Crystal & Space group & System & Theory & Remark & Surface energy σ [J m⁻²] \\
\hline
Ba8Pt3Pd2 & C2/m & (110) surface, 7.6 Å film & HISS & doubtful: it includes the strain energy of another functional's geometry & 0.41 \\
Sc4HfAl2 & R-3m & (10-11) surface, 8.2 Å film & r2SCAN meta-GGA & - & 1.57 \\
orthorhombic Ca$_2$MgS$_3$ & #71 & (010) face, film 13.8 angstroms in thickness & WC & - & 0.51 \\
hexagonal MgPbSSe & #187 & (11-20) face, film 10.0 angstroms in thickness & DFT-LDA & doubtful: it includes the strain energy of another functional's geometry & 0.69 \\
monoclinic Sc$_2$In$_2$GaN$_5$ & #12 & (100) face, film 9.2 angstroms in thickness & DFT (PBEsol) & - & 2.60 \\
tetragonal Ni$_3$GeSe$_4$ & #121 & (100) face, film 8.1 angstroms in thickness & HSE06 hybrid DFT & doubtful: it includes the strain energy of another functional's geometry & 0.49 \\
trigonal SnSi$_3$C$_2$Ge$_2$ & #156 & (11-20) face, film 5.4 angstroms in thickness & r2SCAN meta-GGA & - & 0.88 \\
Mg4RhPd2Au & R-3m & (11-20) surface, 11.1 Å film & r²SCAN+SOC & doubtful: it includes the strain energy of another functional's geometry & 1.23 \\